Calculated properties

formula; space group; system; method; remark; result; expt.
Sn2SiGe3; Cm; -; SevenNet-l3i5 (machine-learned potential); -; bulk modulus 58 GPa; -
CHfNTi; R3m; (11-20)-oriented surface, 7.8 Å film; r2SCAN+SOC; -; work function 3.22 eV; -
Ba2ZnTeO6; I4/mmm; Rb substituting for Ba, 1 in 6; DFT (PBEsol); -; substitution energy 4.74 eV; -
CoNi₃Si₂; P2₁/m; -; MACE-MPA-0 (machine-learned potential); -; lowest optical phonon at the zone centre (negative if imaginary) 105.6 cm⁻¹; -
rock-salt BaO; Fm-3m; (110) surface, 6.0 Å film; HSE06@PBE; -; calculated band gap 2.24 eV; bulk BaO (Fm-3m): band gap = 3.9 eV
PbSi₉; R3m; -; DFT (PBE); -; energy of formation 0.16 eV/atom; -
HfSnGe2O8; P-1; -; DFT-LDA; -; mean electron mass 0.30 m_e; -
BiCdClO₂; P2₁/m; -; HSE06@PBE; -; calculated band gap 4.00 eV; -
TiMo2NiGe8; Pm; -; DFT (PBE); -; volume 16.2 Å³/atom; -
hexagonal GeSb2Te4; R-3m; -; MACE-MPA-0 (machine-learned potential); -; volume 30.4 Å³/atom; -
SbAs (antimony arsenide); R3m; -; WC; doubtful: it includes the strain energy of another functional's geometry; energy of mixing from Sb and As in the R-3m structure -9.769 meV/atom; -
Mg2ZnCl6; C2/m; sheet, 1 layer; DFT-LDA; -; mean electron mass 0.48 m_e; -
LiInSe₂ (lithium indium diselenide); Pna2₁; (010)-oriented surface, 4.3 Å film; PBE0@PBE; -; electron affinity 3.38 eV; -
Tl3NSe3; R3m; -; DFT (PBE); -; "lattice constant a 9.869 Å; lattice constant c 6.919 Å; density 7.376 g/cm³; mean distance to the nearest neighbour 2.479 Å; mean distance from Se to its nearest neighbour 1.951 Å"; -
HfZrO₄ (HZO); Pc; (010)-oriented surface, 10.1 Å film; HSE06@PBE; -; calculated smallest direct gap 5.328 eV; -
Al₃GaO₆; Cm; Si_Al (site 1 of 3), 1 in 9; DFT (PBEsol); -; substitution energy 3.65 eV; -
Al₃Ni₂; -; (0001) slab, about 10 Å thick; PW91; -; density of states within about 0.2 eV of the Fermi level 0.244 states/eV per atom; -
cobalt aluminate spinel; -; Mn_Co, 1 in 4; DFT (PBEsol); -; "net spin moment of the cell 2 μB; largest spin moment on one atom 4.213 μB"; -
AuPb₄Rh; I422; (100)-oriented surface, 10.4 Å film; DFT (PBEsol); -; "mean distance to the nearest neighbour 2.815 Å; distance between the film's outermost nuclei 9.210 Å; shortest distance between two atoms 2.715 Å"; -
O₄TaTi; P4/mmm; -; DFT (PBEsol); doubtful; "density of states within about 0.4 eV of the Fermi level 0.590 states/eV per atom; spin polarisation near the Fermi level 74.94 %"; -
Se₃TeZn₄; Amm2; -; optB88-vdW; -; hole mass (harmonic mean over directions) 0.201 m_e; -
MoSe₃Te₃W₂; -; nanosheet; DFT (PBE); doubtful; electron affinity 4.07 eV; -
α-O₄Sr₂V; I4/mmm; (001)-oriented surface, 6.4 Å film; revPBE; -; surface energy 0.63 J/m2; -
AgF₂Li; I-42d; (110)-oriented surface, 9.2 Å film; HSE06@PBE; -; calculated band gap 3.58 eV; -
NbW₆; C2/m; (110)-oriented surface, 13.2 Å film; DFT (PBE); -; surface energy 3.42 J/m2; -
Ga₂InO₆Y; R3; -; DFT (PBEsol); -; hole mass (harmonic mean over directions) 1.778 m_e; -
Cd₂SeTe; P-4m2; -; bond-order (force field); -; volume 30.6 Å³/atom; -
AlPO₄ (aluminum phosphate); I-4; Al_P⁰, under -1.5% of biaxial strain in the (001) plane, 48-atom cell, from the pure elements; r2SCAN meta-GGA; doubtful: it includes the strain energy of another functional's geometry; defect formation energy 4.74 eV; -
GeO₄Ti; I4₁/a; (001)-oriented surface, 5.1 Å film; DFT-LDA; -; ionization energy 7.61 eV; -
Ga₄SSe₂Te; Cm; -; MACE-MPA-0+D3(BJ) (machine-learned potential); -; energy of formation -0.55 eV/atom; -
S₃SeSn₂; Pmc2₁; nanosheet, 2 layers; PBE+D3(BJ); doubtful; ionization energy 6.42 eV; -
NaCl-type tin telluride; -; (110)-oriented surface, 9.1 Å film; HSE06 hybrid DFT; -; electron affinity 3.77 eV; SnTe (cubic, Fm-3m): electron affinity = 4.5 eV (298 K)